At the Boltzmann equation in r²SCAN level, CaZn2As2 (P-3m1, no. 164) (temperature: 300) shows a mean lattice thermal conductivity at 300 K by the Boltzmann equation in r2SCAN of 4.65 W/(m K), a lattice thermal conductivity in its worst direction at 300 K by the Boltzmann equation in r2SCAN of 3.33 W/(m K), a ratio of the best direction's lattice thermal conductivity to the worst's at 300 K by the Boltzmann equation in r2SCAN of 1.60, a mean width of the phonons, as a share of their frequency, at 300 K by the Boltzmann equation in r2SCAN of 2.14 % and a share of the lattice thermal conductivity that is tunnelling between modes at 300 K by the Boltzmann equation in r2SCAN of 3.36 %.